First-principles data

formula  space group  theory  result
AgS4  C2/m  r2SCAN+rVV10  wavelength at the reflectance minimum 720 nm; dip reflectivity R_dip 19 %
Mg2NiAs2  P6_3/mmc  HSE06  calculated band gap 0.00 eV
Tl2AgUS4  P2/m  r2SCAN+rVV10  avg. Bader charge (Tl) 0.60 e; avg. Bader charge (Ag) 0.50 e; avg. Bader charge (U) 2.14 e; avg. Bader charge (S) -0.96 e
TaCo9Al2  P4/mmm  r2SCAN  C_abs/V of a small sphere in water (400–700 nm) 13 μm²/μm³; C_abs/V of a small sphere in water (700–1350 nm) 4.7 μm²/μm³
Fe3Co4Ir  P4/mmm  r2SCAN  calculated band gap 0.00 eV
Pd2PtTe4  C2/m  r2SCAN  nearest-neighbour bond length d(Pd–Te) 2.70 Å; nearest-neighbour bond length d(Pt–Te) 2.73 Å
Cs4Au7Sn2  R-3m  r2SCAN  N(E_F) including spin-orbit coupling 0.23 per eV per atom
CaH2P4O12  P2_1/c  r2SCAN  CBM effective mass 0.56 m₀
FeInNpO6  P42nm  r2SCAN+U  average atomic basin volume of iron from Bader analysis 7.7 Å3; average atomic basin volume of indium from Bader analysis 11.5 Å3; average atomic basin volume of neptunium from Bader analysis 14.0 Å3; average atomic basin volume of oxygen from Bader analysis 13.2 Å3
Ti4CP2N  P-3m1  r2SCAN  CIELAB lightness L* 76; a* value 0.00; color parameter b* -1; C*_ab 1
K2Cd(SeO4)2·2H2O  P-1  r2SCAN  CBM effective mass 0.51 m₀
BaAg2SiTe4  I222  r2SCAN+rVV10  ε_1 at 633 nm 12; imaginary dielectric function ε_2(633 nm) 1.4
LaAg2O4  C2/c  r2SCAN  energy offset ΔE to the next same-spin valence band 0.98 eV
LaYGeSe  R3m  r2SCAN+rVV10  PDOS(E_F) of lanthanum 5d orbitals per eV per atom of La 0.14; PDOS(E_F) of lanthanum 4f orbitals per eV per atom of La 0.032; PDOS(E_F) of yttrium 4d orbitals per eV per atom of Y 0.14; PDOS(E_F) of germanium 4s orbitals per eV per atom of Ge 0.00; PDOS(E_F) of germanium 4p orbitals per eV per atom of Ge 0.21; PDOS(E_F) of selenium 4p orbitals per eV per atom of Se 0.042
Zr2PdN  Cmcm  r2SCAN  enthalpy of formation -1.28 eV atom⁻¹
Cs3Ac3USe8  R-3m  r2SCAN+rVV10  formation energy relative to the convex hull 33 meV per atom; cohesive energy 4.74 eV atom⁻¹; calculated density 5.46 g cm⁻³
Na3Sc3TeS8  R-3m  r2SCAN  enthalpy of formation -1.60 eV atom⁻¹
CaNi3AlB  P6/mmm  r2SCAN  imaginary part of the dielectric constant due to interband transitions at 0.5 eV 43; imaginary part of the dielectric constant due to interband transitions at 0.75 eV 40; imaginary part of the dielectric constant due to interband transitions at 1 eV 43; imaginary part of the dielectric constant due to interband transitions at 1.25 eV 34; imaginary part of the dielectric constant due to interband transitions at 1.5 eV 27; imaginary part of the dielectric constant due to interband transitions at 2 eV 16
KMgInBr6  P-31c  r2SCAN+SOC  spin splitting ΔE_VB 0.00 meV; coefficient α of the SOC-induced valence-band spin splitting 0.00 eV Å; conduction-band spin splitting Δ_c 0.00 meV; conduction band spin splitting parameter α_c 0.00 eV Å
BaLaON  Pmc2_1  r2SCAN  B/G ratio 4.26; longitudinal elastic wave velocity (v_l) 3.73 km s⁻¹; transverse sound velocity 1.58 km s⁻¹; average speed of sound 1.78 km s⁻¹; Debye temperature 185 K; κ_min 0.47 W/(m·K)
Ruddlesden-Popper barium orthoplumbate  I4/mmm  r2SCAN  electron density-of-states effective mass 0.47 m₀; effective DOS N_c (T = 300 K) 8.1e+18 cm^-3; energy offset of the second conduction band from the first 2.87 eV; m_h 2.0 m₀; valence band DOS mass 7.0 m₀; effective density of states for holes at T = 300 K 4.7e+20 cm^-3
VCr3Ir4  I4/mmm  r2SCAN  ħω_p 4.25 eV; v_F,rms 3.50 ×10⁵ m/s; ρλ 10.5 ×10⁻¹⁶ Ω m²; ω_p,min 3.55 eV; highest plasma frequency ω_p in any direction 4.55 eV; product of bulk resistivity and mean free path (ρ_0λ) along the optimal axis 8.89 ×10⁻¹⁶ Ω m²
Mo2NCl7  P-1  r2SCAN+U+rVV10  bulk modulus B 12 GPa
CaMg3Sn2  C2/m  r2SCAN  PDOS(E_F) of calcium 3d orbitals per eV per atom of Ca 0.21; PDOS(E_F) of tin 5s orbitals per eV per atom of Sn 0.011; PDOS(E_F) of tin 5p orbitals per eV per atom of Sn 0.55